Au₄Zn₃ (Im3̄m) by r2SCAN meta-GGA -> gold 5d occupation number per atom 9.8, EF-referenced center of mass of the occupied Au 5d partial DOS -4.76 eV, zinc 3d occupation number per atom 10, EF-referenced center of mass of the occupied Zn 3d partial DOS -7.84 eV
C30H24N4 (P-1) by r2SCAN+rVV10 -> carbon 2p occupation number per atom 2.8, VBM-referenced center of mass of the occupied C 2p partial DOS -5.69 eV, hydrogen 1s occupation number per atom 0.7, VBM-referenced center of mass of the occupied H 1s partial DOS -6.56 eV, nitrogen 2p occupation number per atom 3.3, VBM-referenced center of mass of the occupied N 2p partial DOS -5.29 eV
RbK₃Cd₂Sn₂ (Pm) by r2SCAN meta-GGA -> tin 5s occupation number per atom 1.7, VBM-referenced center of mass of the occupied Sn 5s partial DOS -6.42 eV, tin 5p occupation number per atom 3.9, VBM-referenced center of mass of the occupied Sn 5p partial DOS -1.11 eV
BaLa₂CoO₅ (Immm) by r2SCAN+U -> barium 5p occupation number per atom 5.9, VBM-referenced center of mass of the occupied Ba 5p partial DOS -12.32 eV, lanthanum 5d occupation number per atom 1.2, VBM-referenced center of mass of the occupied La 5d partial DOS -2.87 eV, lanthanum 4f occupation number per atom 0.2, VBM-referenced center of mass of the occupied La 4f partial DOS -1.98 eV
BaLaGaSe₄ (P2₁/m) by r2SCAN+rVV10 -> barium 5p occupation number per atom 6.0, VBM-referenced center of mass of the occupied Ba 5p partial DOS -13.05 eV, lanthanum 5d occupation number per atom 1.7, lanthanum 4f occupation number per atom 0.2, VBM-referenced center of mass of the occupied La 4f partial DOS -1.53 eV, gallium 4s occupation number per atom 1.0
YPt₄Zn₈ (I4/mmm) by r2SCAN meta-GGA -> yttrium 4d occupation number per atom 2.5, EF-referenced center of mass of the occupied Y 4d partial DOS -2.72 eV, platinum 5d occupation number per atom 9.3, EF-referenced center of mass of the occupied Pt 5d partial DOS -3.73 eV, zinc 3d occupation number per atom 10, EF-referenced center of mass of the occupied Zn 3d partial DOS -7.54 eV
CsCuScS₃ (Cmcm) by r2SCAN meta-GGA -> cesium 5p occupation number per atom 6.0, EF-referenced center of mass of the occupied Cs 5p partial DOS -8.09 eV, copper 3d occupation number per atom 9.5, EF-referenced center of mass of the occupied Cu 3d partial DOS -2.60 eV, scandium 3d occupation number per atom 1.7, sulfur 3p occupation number per atom 4.9
NbGaAl (Cmcm) by r2SCAN meta-GGA -> aluminum 3p occupation number per atom 2.1, EF-referenced center of mass of the occupied Al 3p partial DOS -3.41 eV
K₄HgP₂ (R3̄m) by r2SCAN+rVV10 -> potassium 3p occupation number per atom 6.0, VBM-referenced center of mass of the occupied K 3p partial DOS -14.42 eV, mercury 5d occupation number per atom 9.9, VBM-referenced center of mass of the occupied Hg 5d partial DOS -7.08 eV, phosphorus 3p occupation number per atom 4.6, VBM-referenced center of mass of the occupied P 3p partial DOS -0.88 eV
MgSnP₁₄ (Pnma) by r2SCAN meta-GGA -> tin 5s occupation number per atom 1.8, VBM-referenced center of mass of the occupied Sn 5s partial DOS -5.33 eV, tin 5p occupation number per atom 2.0, VBM-referenced center of mass of the occupied Sn 5p partial DOS -2.71 eV, phosphorus 3p occupation number per atom 3.4, VBM-referenced center of mass of the occupied P 3p partial DOS -3.77 eV
MgZn2V3O8 (C2/m) by r2SCAN+U -> zinc 3d occupation number per atom 9.9, VBM-referenced center of mass of the occupied Zn 3d partial DOS -5.92 eV, vanadium 3d occupation number per atom 3.0, VBM-referenced center of mass of the occupied V 3d partial DOS -2.93 eV, oxygen 2p occupation number per atom 5.2, VBM-referenced center of mass of the occupied O 2p partial DOS -4.41 eV
La₃BiTe₂ (Cmmm) by r2SCAN+rVV10 -> lanthanum 5d occupation number per atom 2.1, lanthanum 4f occupation number per atom 0.2, EF-referenced center of mass of the occupied La 4f partial DOS -1.94 eV, bismuth 6s occupation number per atom 1.6, EF-referenced center of mass of the occupied Bi 6s partial DOS -10.99 eV, bismuth 6p occupation number per atom 3.7
Ba6P2NF3 (C2/m) by r2SCAN+rVV10 -> fluorine 2p occupation number per atom 5.7, VBM-referenced center of mass of the occupied F 2p partial DOS -5.52 eV
Sr₂Ca₆Pt (Fm3̄m) by r2SCAN meta-GGA -> platinum 5d occupation number per atom 9.6, EF-referenced center of mass of the occupied Pt 5d partial DOS -3.35 eV
Ti₂Fe₂CoIrAl₂ (P4̄m2) by r2SCAN meta-GGA -> titanium 3d occupation number per atom 2.9, VBM-referenced center of mass of the occupied Ti 3d partial DOS -2.55 eV, iron 3d occupation number per atom 7.1, VBM-referenced center of mass of the occupied Fe 3d partial DOS -1.53 eV, cobalt 3d occupation number per atom 7.9, VBM-referenced center of mass of the occupied Co 3d partial DOS -2.13 eV
HfV₄Mo₅ (P4/mmm) by r2SCAN meta-GGA -> hafnium 5d occupation number per atom 3.0, EF-referenced center of mass of the occupied Hf 5d partial DOS -1.92 eV, vanadium 3d occupation number per atom 3.9, EF-referenced center of mass of the occupied V 3d partial DOS -1.57 eV, molybdenum 4d occupation number per atom 5.4, EF-referenced center of mass of the occupied Mo 4d partial DOS -2.04 eV
La₂Y₂CSb₂ (I4/mmm) by r2SCAN+rVV10 -> lanthanum 5d occupation number per atom 2.1, lanthanum 4f occupation number per atom 0.2, EF-referenced center of mass of the occupied La 4f partial DOS -1.93 eV, yttrium 4d occupation number per atom 2.0, carbon 2p occupation number per atom 3.2, EF-referenced center of mass of the occupied C 2p partial DOS -2.35 eV
ZnH₄C₄O₄ (C2/c) by r2SCAN meta-GGA -> zinc 3d occupation number per atom 9.9, VBM-referenced center of mass of the occupied Zn 3d partial DOS -3.77 eV, hydrogen 1s occupation number per atom 0.7, VBM-referenced center of mass of the occupied H 1s partial DOS -4.18 eV, carbon 2p occupation number per atom 2.5, VBM-referenced center of mass of the occupied C 2p partial DOS -4.51 eV
Ti2V2C3 (C2/m) by r2SCAN meta-GGA -> titanium 3d occupation number per atom 2.8, EF-referenced center of mass of the occupied Ti 3d partial DOS -2.99 eV, vanadium 3d occupation number per atom 3.8, EF-referenced center of mass of the occupied V 3d partial DOS -2.78 eV, carbon 2p occupation number per atom 3.3, EF-referenced center of mass of the occupied C 2p partial DOS -3.96 eV
Y₆SiP₂Te₃ (C2/m) by r2SCAN+rVV10 -> yttrium 4d occupation number per atom 2.0, silicon 3p occupation number per atom 3.3, EF-referenced center of mass of the occupied Si 3p partial DOS -1.85 eV, phosphorus 3p occupation number per atom 4.0, EF-referenced center of mass of the occupied P 3p partial DOS -3.28 eV, tellurium 5s occupation number per atom 1.6
Rb₂Rh₃S₄ (Fmmm) by r2SCAN meta-GGA -> rubidium 4p occupation number per atom 6.0, VBM-referenced center of mass of the occupied Rb 4p partial DOS -11.53 eV, rhodium 4d occupation number per atom 8.0, VBM-referenced center of mass of the occupied Rh 4d partial DOS -2.54 eV, sulfur 3p occupation number per atom 4.6, VBM-referenced center of mass of the occupied S 3p partial DOS -3.81 eV
Zn₃AsAt₃ (Pm) by r2SCAN+rVV10 -> zinc 3d occupation number per atom 10, VBM-referenced center of mass of the occupied Zn 3d partial DOS -6.68 eV, arsenic 4s occupation number per atom 1.8, VBM-referenced center of mass of the occupied As 4s partial DOS -10.36 eV, arsenic 4p occupation number per atom 4.6, VBM-referenced center of mass of the occupied As 4p partial DOS -1.91 eV
Y₃RhPd (P1̄) by r2SCAN meta-GGA -> yttrium 4d occupation number per atom 1.9, EF-referenced center of mass of the occupied Y 4d partial DOS -1.93 eV, rhodium 4d occupation number per atom 8.4, EF-referenced center of mass of the occupied Rh 4d partial DOS -2.45 eV, palladium 4d occupation number per atom 9.3, EF-referenced center of mass of the occupied Pd 4d partial DOS -3.62 eV
MgRhPtAl (F4̄3m) by r2SCAN meta-GGA -> rhodium 4d occupation number per atom 8.7, EF-referenced center of mass of the occupied Rh 4d partial DOS -3.00 eV, platinum 5d occupation number per atom 9.2, EF-referenced center of mass of the occupied Pt 5d partial DOS -4.40 eV, aluminum 3p occupation number per atom 2.4, EF-referenced center of mass of the occupied Al 3p partial DOS -4.43 eV
FrK₅I₆ (C2/m) by r2SCAN+rVV10 -> potassium 3p occupation number per atom 6.0, VBM-referenced center of mass of the occupied K 3p partial DOS -12.36 eV, iodine 5p occupation number per atom 5.7, VBM-referenced center of mass of the occupied I 5p partial DOS -0.56 eV
Mg₂Pd₈Bi (C2/m) by r2SCAN meta-GGA -> palladium 4d occupation number per atom 9.5, EF-referenced center of mass of the occupied Pd 4d partial DOS -2.64 eV, bismuth 6s occupation number per atom 1.7, EF-referenced center of mass of the occupied Bi 6s partial DOS -11.44 eV, bismuth 6p occupation number per atom 3.1, EF-referenced center of mass of the occupied Bi 6p partial DOS -4.34 eV
Sc₂IrGa (P4/mmm) by r2SCAN meta-GGA -> scandium 3d occupation number per atom 1.9, EF-referenced center of mass of the occupied Sc 3d partial DOS -2.63 eV, iridium 5d occupation number per atom 8.1, EF-referenced center of mass of the occupied Ir 5d partial DOS -3.21 eV, gallium 4s occupation number per atom 1.2, EF-referenced center of mass of the occupied Ga 4s partial DOS -6.73 eV
Sn₆NbOF₁₅ (Cc) by r2SCAN meta-GGA -> tin 5s occupation number per atom 1.7, VBM-referenced center of mass of the occupied Sn 5s partial DOS -3.04 eV, tin 5p occupation number per atom 0.8, VBM-referenced center of mass of the occupied Sn 5p partial DOS -3.23 eV, niobium 4d occupation number per atom 2.3, VBM-referenced center of mass of the occupied Nb 4d partial DOS -5.23 eV
Pd6SnTe2 (I4mm) by r2SCAN meta-GGA -> palladium 4d occupation number per atom 9.3, EF-referenced center of mass of the occupied Pd 4d partial DOS -3.11 eV, tin 5s occupation number per atom 1.4, EF-referenced center of mass of the occupied Sn 5s partial DOS -8.09 eV, tin 5p occupation number per atom 2.5, EF-referenced center of mass of the occupied Sn 5p partial DOS -4.41 eV
Mg₅Pd₄Sn (P4/mmm) by r2SCAN meta-GGA -> palladium 4d occupation number per atom 9.7, EF-referenced center of mass of the occupied Pd 4d partial DOS -3.32 eV, tin 5s occupation number per atom 1.7, EF-referenced center of mass of the occupied Sn 5s partial DOS -7.08 eV, tin 5p occupation number per atom 3.2, EF-referenced center of mass of the occupied Sn 5p partial DOS -3.07 eV
RbAmO₂ (R3̄m) by r2SCAN meta-GGA -> rubidium 4p occupation number per atom 5.9, VBM-referenced center of mass of the occupied Rb 4p partial DOS -12.95 eV, americium 6d occupation number per atom 1.2, VBM-referenced center of mass of the occupied Am 6d partial DOS -4.46 eV, americium 5f occupation number per atom 6.3, VBM-referenced center of mass of the occupied Am 5f partial DOS -1.27 eV
Ca₃Pd₂Au₂Ge₄ (Immm) by r2SCAN meta-GGA -> germanium 4p occupation number per atom 3.4, EF-referenced center of mass of the occupied Ge 4p partial DOS -3.08 eV